DFT results

BeHg2Zn (space group P21), -1.5% uniaxial strain along [001] by PBEsol => volume 18 Å³/atom
ordered Zn0.25Cd0.75O (space group Pm-3m) by PET-OMat-S (machine-learned potential) => volume 13 Å³/atom